| Compound | System | Theory | Remark | ¹⁷O quadrupolar coupling constant C_Q [MHz] |
|---|---|---|---|---|
| In2O3 (amorphous) | O atom (bonded to 3 In; to 4 In without the defect; 3.36 Å from the defect) at an O vacancy (charge 0; the missing O was bonded to 4 In; nearest metals In at 1.8 Å, In at 2.0 Å, In at 2.6 Å, In at 3.0 Å and In at 3.7 Å) | HSE06 on r²SCAN geometries | such values missed their lab check; a learned potential made the glass; it may ionize in a larger cell | 3.62 |